orthorhombic SrCrPa2O8 in No. 65 | r2SCAN | m_e*[100] 2.5 mₑ
tetragonal FeV2O6 in No. 102 | r2SCAN+U | electron effective mass in the ab plane 2.7 mₑ | effective electron mass in the c direction 5.8 mₑ
tetragonal CsAuO in No. 139 | r2SCAN+rVV10 | electron effective mass in the ab plane 0.23 mₑ | effective electron mass in the c direction 1.0 mₑ
rhombohedral Ba4Ru3TaO12 in No. 166 | r2SCAN | electron effective mass in the ab plane 4.5 mₑ